First-principles data

DFT (r2SCAN) gives PtPd3 (Cmmm) a volume of 15 Å³ per atom.
DFT-PBEsol predicts that AgLiCdSiS4 (I-4) has a volume of 21 Å³ per atom.